First-principles data

## trigonal Pt₂S₂SeTe [P3m1]
DFT-LDA results
remark: doubtful: it relaxed to a cell whose proportions differ from the given one's by over 8%
ΔHf: -0.42 eV per atom

## cubic Ba₆In₂ON [Fm3̄m]
HSE results
ΔHf: -0.83 eV per atom